DFT results

Compound & Space group & Case & Theory & Remark & Net moment [μB/atom] \\
\hline
Co2Ge (cobalt germanide) & Pnma & under biaxial strain of -1% in the (010) plane & DFT (PBE) & - & 0.30 \\
Mn-Fe-Sn compound Mn5FeSn2 & Amm2 & under biaxial strain of +2.4% in the (010) plane & DFT (PBE) & - & 1.37 \\
CrWHfN3 (chromium tungsten hafnium nitride) & P3m1 & - & PW91 & not the ground state & 0.00 \\
VWO5 & I4mm & on the lattice of ZrWO5 & r2SCAN meta-GGA & - & 0.14 \\
Mn6BiO8 (manganese bismuth oxide) & Fm-3m & - & r2SCAN meta-GGA & - & 1.80 \\
CuAlCr4S8 (copper aluminum chromium sulfide) & F-43m & 4 GPa & DFT (PBE) & - & 0.86 \\
Cs2LiV3F12 (cesium lithium vanadium fluoride) & R-3m & - & PBE+U & - & 0.33 \\
Fe-Co-Pt compound FeCoPt2 & Fm-3m & - & DFT (PBE) & not the ground state & 1.40 \\